Simulation summary

r²SCAN run on Ba(OH)Br (space group Pnma, #62) finished: average electron effective mass = 0.40 mₑ
r²SCAN run on Cs4Au2O (space group C2/m) finished: average electron effective mass = 0.51 mₑ